Calculated properties

[PET-OMat-S (machine-learned potential)] (100) triclinic RbCl3 surface (P-1), 11.0 Å film: surface energy = 0.05 J m⁻²
[rVV10] InSb3STe5 (Cm), sheet, 3 layers (remark: doubtful): E_vac − E_CBM = 5.06 eV
[r2SCAN+D4] HgZn2S3 (P21), Li substituting for Hg, 1 in 4: substitutional energy = -1.27 eV
[LDA] monoclinic Al2VCl8 (C2/c), neutral native vanadium interstitial, 44-atom cell: total magnetization of the cell = 11 μB, largest local spin magnetic moment μ_spin = 2.780 μB